Calculated properties

Within ωB97M-V/SMD//B3LYP-D4 with 12 explicit outer waters plus a DLPNO-CCSD(T) correction found without them, [InI(H2O)5]²⁺ + I⁻ = [InI2(H2O)4]⁺ + H2O in aqueous solution (remark: the same calculation in ωB97M-V/SMD missed its lab check; the method's mean absolute error on like measurements is 2.3 log units) is found to have a log10 of the binding constant at 25 °C of 0.3.